Calculated properties

According to r²SCAN+rVV10, tetragonal Zr4GaCo (space group #97) (remark: doubtful: the cell and its end members may not have kept one structure) has an enthalpy of mixing ΔH_mix from the I4/mcm end members Zr2Co and Zr2Ga of 58.29 meV per atom.